Simulation summary

Task: estimate the PBEsol result for the band of the symmetric C-H stretch of CH3 bonded to two Al (one mode per cell) at the reacting site after the step O-SiMe3* + Al2Me6 → O-Al2Me5* + SiMe4 (earlier: SiMe3(NMe2) binds at O-H and loses NMe2 as HNMe2) on Q³ α-cristobalite SiO2(101) surface (4.9 SiOH nm⁻²) (slab model with a cell area of 1.6 nm²) (remark: not checked against measurements; the product may have lower forms).
Answer: out-of-plane IR intensity per cell 0.8 km/mol

Task: estimate the HSE06-D3(BJ)//r2SCAN+rVV10 result for the reaction Cu(dmae)* + Cl* → Cu vacancy + CuCl(dmae)(g) (dmae = 2-dimethylaminoethoxide) at a top Cu atom (originally bonded to 4 Cl) on CuCl2(001) (1.67 nm² cell) (remark: not checked against measurements; a lower magnetic state may exist; its electronic state is in doubt).
Answer: etch product desorption energy 3.17 eV

Q: What does r2SCAN with half a core hole give for an O atom (of a hydroxyl; neighbours Ga at 2.02 Å (which has 5 O), In at 2.17 Å (6 O), In at 2.21 Å (6 O); H at 0.994 Å; 0.99 Å from the defect) at interstitial H (charge +1; as a hydroxyl; nearest metals Ga at 2.4 Å, Ga at 2.6 Å, Ga at 2.6 Å, In at 2.6 Å and In at 2.9 Å) in amorphous In-Ga-Zn oxide (In:Ga:Zn = 3:2:1) (1 eV broadening, energy scale calibrated to ZnO's measured peak) (remark: such values missed their lab check; a learned potential made the glass)?
A: The O K-edge onset energy (σ = 0.25 Mb) is 533.73 eV, the intensity-weighted mean energy of the O K-edge absorption (528–548 eV) is 540.60 eV, the position of the 1st of 4 absorption peaks at the O K edge is 535.5 eV, the energy of the 2nd of 4 peaks in the O K-edge XANES is 538.0 eV, the O K-edge XAS peak energy E_peak (3rd of 4) is 540.9 eV and the O K-edge XANES peak energy (peak 4 of 4) is 542.6 eV.

Task: estimate the r2SCAN result for an In atom (neighbours O at 2.07, 2.11, 2.18 and 2.21 Å; H at 1.98 Å; nearest metal In at 3.26 Å; 1.98 Å from the defect) at an O vacancy holding one H (charge -1; as H on metal; the missing O was bonded to 4 In; nearest metals In at 1.8 Å, In at 2.1 Å, In at 2.5 Å, In at 2.5 Å and Ga at 3.4 Å) in amorphous In-Ga-Zn-O (In:Ga:Zn = 4:1:1) (remark: such values missed their lab check, which had only other elements; a learned potential made the glass; it may ionize in a larger cell; metals trap two of the electrons, and in HSE06 such forms are almost never as stable as charge +1).
Answer: C_Q(¹¹⁵In) -267 MHz and asymmetry parameter of the nuclear quadrupole interaction 0.74

Q: What does r2SCAN give for Br-doped cubic ZnS (F-43m) with 3.12% of the S sites substituted (8.0×10²⁰ cm⁻³) (regularly spaced neutral dopants, constrained to the pristine r2SCAN cell, no SO coupling) (remark: not checked against measurements)?
A: The Fermi level position above the conduction band edge of the undoped host in the rigid-band approximation (RBA) at the same electron count is 1.010 eV and the density of states at E_F with the host bands unperturbed and E_F shifted to give the same electron concentration is 2.2e+21 per eV per cm³.

Task: estimate the HSE06 result for a defect pair of a boron substitutional on gallium and a manganese substitutional on gallium in wurtzite gallium(III) nitride (most stable geometry for each charge state) (remark: not checked against measurements).
Answer: Fermi level above E_V at which the stable charge state changes between +1 and 0, for a hydrostatic volume change of -1.5% 0.915 eV, Fermi level above E_V at which the stable charge state changes between +1 and 0, for a hydrostatic volume change of +1.5% 0.858 eV, ε(+1/0) − E_VBM at -2% biaxial (001) strain 0.801 eV, ε(+1/0) − E_VBM at +2% biaxial (001) strain 0.753 eV, ε(+1/0) − E_VBM for the lowest-energy orientation under [100] uniaxial stress at -1% strain 0.844 eV and ε(+1/0) − E_VBM for the lowest-energy orientation under [100] uniaxial stress at +1% strain 0.860 eV

Q: What does HSE06 give for a Ga vacancy with added H near the interface of amorphous HfO2 on amorphous InGaZnO4 (distance from interface 1 into the amorphous InGaZnO4: 1.0 Å) (remark: one site in one model; its depth differs with its charge)?
A: The net spin magnetic moment in charge state +1 is 1 μ_B, the closest-neighbor bond length of the H atom, to O, charge state +1 is 0.985 angstrom, the partial charge of the hydrogen atom from intrinsic atomic orbitals, charge state +1 is 0.38 e and the Hirshfeld spin moment of the O atom carrying the most spin, charge state +1 is 0.49 μ_B.

Q: What does optB88-vdW//rev-vdW-DF2 give for CH3OH on Ru(10-15) in the presence of preadsorbed EtCp (1.8 ligands/nm²) (periodic surface cell of 1.69 square nanometres) (remark: the same calculation in rev-vdW-DF2 missed its lab check on clean surfaces)?
A: The surface binding energy of the adsorbate, E_b (negative if bound) is -0.80 eV.

Task: estimate the RPBE on r2SCAN+rVV10 geometries result for an MFM capacitor at V = 0 (film: Pca21 Hf0.5Zr0.5O2 (001), both electrodes: Mo (110)) (8-cation-plane film, ordered cation arrangement, bcc Mo electrodes strained in-plane to match the film, sharp interfaces, single domain, P referenced to the cubic fluorite phase and pointing up, H interstitial between cation planes 6 and 7 counted from the bottom, 1 per 79 Å², charge-neutral supercell) (remark: not checked against measurements; includes a change in the film far from the defect).
Answer: incorporation energy of the added H relative to H2 at 0 K, uncorrected 1.33 eV

Q: What does r2SCAN+rVV10 on rev-vdW-DF2 geometries give for an ordered monolayer of the carboxylic acid C7H5F9O2 (R-COOH → RCOO* + ½ H2, R = 1H,1H,2H,2H-perfluorohexyl) on bare Co(0001) (2.72 molecules per nm², 1 per cell) (remark: not checked against measurements; uncertain by about 0.2 μB)?
A: The change in spin moment of the ferromagnetic slab upon adsorption is 0.7 μB per molecule.

Task: estimate the LAK on r2SCAN geometries result for an O atom (bonded to 1 In and 3 Zn; 2.54 Å from the defect) at interstitial H (charge -1; as a hydroxyl; nearest metals Zn at 2.4 Å, In at 2.5 Å, Zn at 2.6 Å, In at 2.7 Å and Zn at 2.7 Å) in amorphous In-Zn oxide (In:Zn = 1:2) (remark: such values missed their lab check; a learned potential made the glass; it may ionize in a larger cell; metals trap two of the electrons, and in HSE06 such forms are almost never as stable as charge +1).
Answer: C_Q(¹⁷O) 2.16 MHz

Task: estimate the RPBE//rev-vdW-DF2 result for the surface reaction CH3NC(CH3)O_ads → CH3CNCH3_ads + O_ads on single-crystal Cu(111) (remark: not checked against measurements).
Answer: surface reaction energy ΔE, each adsorbate in its own cell 1.57 eV